Simulation summary

Hf$_{2}$GeSb in P6$_{3}$/mmc, #194, neutral Ge monovacancy (VGe), 32-atom supercell by PBEsol => density of states N(E) averaged over approximately E$_{F}$ ± 0.4 eV 0.515 states/eV per atom
(10$\bar{1}$0)-oriented BaSr$_{2}$Au$_{6}$ surface in P6/mmm, #191, 14.2 Å thin film by r2SCAN => work function φ 3.49 eV
NbW in P4/nmm, #129, neutral Nb on the W site (NbW), 32-atom supercell by r2SCAN => mean outward NN displacement Δr around the defect 0.018 Å, largest host-atom relaxation distance 0.020 Å
(010)-oriented CaMn$_{2}$Bi$_{2}$ surface in P2$_{1}$/m, #11, 6.1 Å thin film by LDA (remark: not the ground state) => net magnetic moment μ 1.40 Bohr magnetons per atom
Ga$_{2}$Al$_{2}$Te$_{5}$Se in P1, #1 by PET-OMat-S (machine-learned potential) => volume per atom 31.9 Å3/atom
Nb3Mo13 in Amm2, neutral Mo vacancy (site 5 of 7), 32-atom cell by r²SCAN+SOC => density of states N(E) averaged over approximately E$_{F}$ ± 0.4 eV 0.592 states/eV per atom
(101)-oriented BaPbCl$_{4}$ surface in P4/mmm, #123, 4.1 Å thin film by r2SCAN => electron affinity 3.59 eV
(101)-oriented CaSc$_{2}$In$_{3}$ surface in P4/mmm, #123, 13.6 Å thin film by PBEsol => E$_{surf}$ 1.09 J/m2
AgAuIn$_{2}$Te$_{8}$ in P$\bar{1}$, #2 by r2SCAN => mass density 7.065 g cm⁻³, average nearest-neighbor distance 2.807 Å, a 6.783 Å, length of lattice vector b 7.317 Å, cell length c 8.659 Å, mean nearest-neighbour (NN) distance of gold for a coordination number of 6 2.956 Å
La$_{6}$In$_{2}$Al in P31m, #157, neutral Al on the In site (AlIn), pure-element reservoirs, 27-atom supercell by HSE06 (remark: doubtful: it includes the strain energy of another functional's geometry) => E$_{form}$ 0.30 eV
ScAgCuAl in F$\bar{4}$3m, #216, neutral Ag on the Al site (AgAl), 32-atom supercell by r2SCAN => mean outward NN displacement Δr around the defect 0.066 Å, largest host-atom relaxation distance 0.068 Å
V4Ru3Co in P4/mmm by r2SCAN => volume per atom 13.1 Å3/atom
In4Ga4SSe7 in Cm, Sn substituting for Ga (site 1 of 4), 1 in 8 by r²SCAN+D3(BJ) => a 33.62 Å, length of lattice vector b 3.884 Å, cell length c 6.795 Å, doped-site bond distance d$_{avg}$, averaged over the 4 nearest neighbours 2.737 Å, change in average atomic volume 1.682 %
Li2BaCd2Ge2 in R-3m, (10-11) surface, 11.7 Å film by TM => work function φ 3.46 eV
(010)-oriented Au$_{6}$Ag$_{5}$Sn surface in C2/m, #12, 8.7 Å thin film by HSE06 => work function φ 4.32 eV
CsCl-type RuSi in Pm-3m, In substituting for Si, 1 in 16 by HSE06 => substitutional energy 2.08 eV
AgCrTe2 in R-3m by MACE-MPA-0 (machine-learned potential) => formation energy per atom -0.11 eV per atom
TaW$_{4}$Mo in P$\bar{3}$m1, #164 by PBEsol => elastic stiffness constant C$_{33}$ 473.8 GPa, elastic stiffness constant C$_{44}$ 152.0 GPa, Poisson's ratio (Voigt–Reuss–Hill average) 0.297, longitudinal sound speed in the polycrystalline material 5.255 km s⁻¹, transverse sound velocity v$_{t}$ of the polycrystalline aggregate 2.826 km s⁻¹, Debye temperature from elastic constants 373.8 K
Rb2NaAsF6 in Fm-3m, Cd substituting for Na, 1 in 4 by HSE06 => calculated widest band gap in the vicinity of the Fermi level 3.777 eV, calculated energy gap between occupied and unoccupied states 0.000 eV
(110)-oriented Pt$_{2}$Pd surface in I4/mmm, #139, 3.9 Å thin film by r²SCAN+D3(BJ)-ATM => work function φ 5.58 eV
CaSb$_{2}$F$_{12}$, neutral F monovacancy (VF) (site 1 of 6) in a sheet, 30-atom supercell by SOGGA (remark: doubtful) => electron affinity 7.05 eV
NbMo3S3Se5 in Cm, Bi substituting for S (next to 2 Mo and 1 Nb), 1 in 6 by LDA (remark: doubtful: the average over energy may be far from the value at the Fermi level itself, and can even change the other way) => density of states N(E) averaged over approximately E$_{F}$ ± 0.4 eV 0.285 states/eV per atom
Sr$_{2}$PtNSb in P4/mmm, #123, substitutional Sn on the Sb site (SnSb), substitution level 1/6 by r2SCAN => density of states N(E) averaged over approximately E$_{F}$ ± 0.4 eV 0.291 states/eV per atom
Ba3Ru2O7 in I4/mmm, neutral Ru vacancy, 24-atom cell, from the pure elements by PET-OMat-S (machine-learned potential) => E$_{form}$ 2.32 eV
ZnTiN2 in I-42d, neutral F interstitial, 40-atom cell by r2SCAN (remark: doubtful: the moment doesn't fit the electron count, so bands are partly filled on this k-mesh) => total spin magnetic moment of the cell 0.752 Bohr magnetons, largest on-site spin moment 0.076 Bohr magnetons
LiBa3Ta2O9 in P-3m1 by r2SCAN => a 5.806 Å, cell length c 7.198 Å
In2VO5 in Cmcm, (001) surface, 15.4 Å film by r2SCAN => E$_{surf}$ 0.79 J/m2
Ti2CO in I41/amd, (110) surface, 7.5 Å film by SCAN+rVV10 => work function φ 3.18 eV
(100)-oriented CaY$_{2}$O$_{2}$ surface in I4/mmm, #139, 5.8 Å thin film by PBEsol => E$_{surf}$ 0.80 J/m2
Ir$_{4}$RhAl$_{5}$ in P4/mmm, #123 by PBEsol => density of states N(E) averaged over approximately E$_{F}$ ± 0.2 eV 0.241 states/eV per atom, Hill-averaged shear modulus G$_{H}$ 117.4 GPa, VRH-averaged elastic modulus E 303.0 GPa, elastic stiffness constant C$_{11}$ 369.5 GPa, elastic stiffness constant C$_{12}$ 177.5 GPa, elastic stiffness constant C$_{13}$ 174.6 GPa
(001)-oriented nickel tungstate surface in P2$_{1}$/c, #14, 5.0 Å thin film by r2SCAN => average nearest-neighbor distance 1.831 Å, vertical distance between the film's topmost and bottommost nuclei 4.171 Å, minimum nearest-neighbour distance 1.779 Å
Zr$_{7}$ScPb$_{8}$ in Cm, #8 by MS-B86bl (remark: doubtful: it includes the strain energy of another functional's geometry) => mixing energy relative to ScPb and ZrPb in the Pnma structure -0.374 meV/atom